Simulation summary

Crystal; Space group; Case; Method; Remark; Surface energy [J m-2]
tetragonal Na3PS4; -; (100) slab; DFT-r2SCAN; -; 0.32
Mn2Ni9W; P4/mmm, no. 123; (102) slab; DFT-r2SCAN; -; 2.71
CoPtSc4; I422, no. 97; (101) slab; DFT-r2SCAN; -; 1.41
Ag2MgS4Si; Pc, no. 7; (110) slab; r2SCAN+rVV10; perhaps lowered by a distortion; 0.49
CsCd4P3; P4/mmm; (102) surface; r2SCAN+rVV10; -; 0.48
Ga2PrZn2; I4/mmm, no. 139; (112) slab; DFT-r2SCAN; -; 1.21
Ag4CdGd; F-43m, no. 216; (311) slab; DFT-r2SCAN; -; 1.07
Ag6MgSn; P4/mmm, no. 123; (101) slab; DFT-r2SCAN; -; 0.86
Ba2CaO6W; I4/m, no. 87; (001) slab; r2SCAN+rVV10; -; 1.27
CNb2; Pbcn, no. 60; (111) slab; DFT-r2SCAN; -; 2.75
Cd2HgMgS4; I-42m, no. 121; (001) slab; r2SCAN+rVV10; -; 0.75
NbP2Sc3; Pmc2_1, no. 26; (021) slab; DFT-r2SCAN; -; 1.51
monoclinic N2O4; -; (21-1) slab; r2SCAN+rVV10; -; 0.15
CsCl-type MnZn; -; (211) slab; DFT-r2SCAN; -; 1.50
ordered Ga0.75Al0.25P; I-42m, no. 121; (102) slab; DFT-r2SCAN; -; 0.95
Sr2ZnSbP; Cmc21; (021) surface; r2SCAN+rVV10; may be polar; 0.89
Sr2GaNbO6; I4/m; (211) surface; DFT-r2SCAN; -; 1.35
Ca3Pd2Zn9; Immm; (031) surface; DFT-r2SCAN; -; 0.99
cubic CdTe; -; (211) slab; r2SCAN+rVV10; -; 0.50
C2TaZr2; C2/c, no. 15; (11-1) slab; DFT-r2SCAN; -; 2.36
Al2Te3; Cc, no. 9; (100) slab; DFT-r2SCAN; may be polar; 0.40
AuLi3S2; Ibam, no. 72; (121) slab; DFT-r2SCAN; -; 0.45
MoN6Sc5; C2/m, no. 12; (10-1) slab; DFT-r2SCAN; -; 1.44
DySnSbO6; P312; (0001) surface; DFT-r2SCAN; -; 1.42
Ta6TiW5; Immm, no. 71; (001) slab; DFT-r2SCAN; -; 2.89
Cd2Nb2O7; Fd-3m; (331) surface; DFT-r2SCAN; may be polar; 1.28
GeMg2P4Sn; I-4, no. 82; (001) slab; r2SCAN+rVV10; may be polar; 1.04
CdMgP4Sn2; I-4, no. 82; (312) slab; r2SCAN+rVV10; may be polar; 1.00
Li2CuSn2; I41/amd; (100) surface; r2SCAN+rVV10; -; 0.96
CaGa2Te4; Cccm; (131) surface; r2SCAN+rVV10; -; 0.40
O15Sr5Ta4; P-3m1, no. 164; (0001) slab; DFT-r2SCAN; -; 0.95
Ag3Au2Sn; R32, no. 155; (10-11) slab; DFT-r2SCAN; -; 0.74